Calculated properties

[PBE0@PBE] CdTeMoO6 (P-421m), sheet, 2 layers: ionization potential = 9.33 eV
[DFT (PBE)] CaGaAl2As (P3m1), (11-20)-oriented surface, 8.5 Å thin film: ionization potential = 3.71 eV
[r2SCAN meta-GGA] vacancy-ordered double perovskite cesium tin(IV) chloride (Fm-3m), (111)-oriented surface, 17.9 Å thin film: ionization potential = 7.12 eV
[DFT-LDA] Sn3ZnO4 (I4mm), two-dimensional structure, layer number N = 1 (remark: doubtful): ionization potential = 5.51 eV
[DFT (PBE)] B1 rubidium fluoride, (001)-oriented surface, 8.6 Å thin film: ionization potential = 5.69 eV
[DFT (PBE)] gallium orthophosphate (I-4), (100)-oriented surface, 9.9 Å thin film: ionization potential = 8.43 eV
[PW91] calcium chloride (Fm-3m), (111)-oriented surface, 15.3 Å thin film: ionization potential = 7.39 eV
[r2SCAN meta-GGA] alpha-quartz GeO2 (P3121), (0001) surface, 7.5 Å film: ionization potential = 8.58 eV